isolated slab with 2 metal-atom layers built from bulk Fm-3m HfO2 in the (100) orientation, pristine surface, fixed symmetry by one-shot HSE06 on r²SCAN+rVV10 orbitals and geometries (remark: this method missed its lab check; keeps its phase only while its symmetry is held; the k-mesh can miss a band edge) -> ionisation energy (from the bulk band edge, mean of both faces) 9.36 eV